Compound & Symmetry & Case & Functional & Remark & Result & experiment \\
\hline
tetragonal C12A7 (Ca$_{12}$Al$_{14}$O$_{33}$) & I-4 & structure from r2SCAN relaxation & LAK & - & theoretical band gap 1.91 eV & Ca12Al14O33 (I-43d): band gap = 6.5 eV (undoped insulator, to cage conduction band) \\
TbInO3 & P63cm & - & DFT (PBEsol) & - & energy of formation -2.65 eV/atom & - \\
rhombohedral chromium tribromide (CrBr$_3$) & R-3 & - & revPBE & it relaxed far from the starting structure; the highest polar mode's & TO phonon at Γ 283 cm⁻¹ & - \\
zinc telluride (ZnTe) & - & - & r2SCAN+D4 & - & longitudinal speed of sound 3.88 km/s; transverse speed of sound 2.12 km/s; Debye temperature 229 K & longitudinal speed of sound = 3.8 km/s (298 K), Debye temperature = 223 K (zincblende, from elastic constants, low-temperature limit) \\